compound  symmetry  case  theory  remark  result
BaInO2I  Cmcm  -  SevenNet-0 (machine-learned potential)  -  GH 14.61 GPa; Young's modulus (Voigt–Reuss–Hill average) 38.11 GPa; Voigt-Reuss-Hill Poisson ratio ν_VRH 0.304; polycrystalline longitudinal sound velocity 3.194 km/s; vt (polycrystal) 1.695 km/s; ΘD (elastic) 188.4 K
Fe13Mn3  P4/mmm  -  AM05  -  magnetic moment 1.9 μB per atom
Fe4Co3Pd  Im-3m  -  PET-OMat-S (machine-learned potential)  without LO-TO splitting  ω_max(Γ) 295 cm⁻¹
In4P3N  P-43m  +1.6% biaxial strain parallel to (001), zero out-of-plane strain  GGA-PBE  -  E(ε) − E(0) 5.262 meV atom⁻¹; average in-plane stress (tensile positive) 2.266 GPa